Computed values

compound & space group & case & theory & nearest-neighbour Si–N distance, charge state +2 [Å] & nearest-neighbour Si–N distance, charge state +1 [Å] & nearest-neighbour Si–N distance, charge state -1 [Å] & nearest-neighbour Si–B distance, charge state -2 [Å] \\
\hline
Al7BN8 & Cm & interstitial Si, an ordered alloy & DFT-r2SCAN & 1.75 & 1.76 & 1.80 & 1.79 \\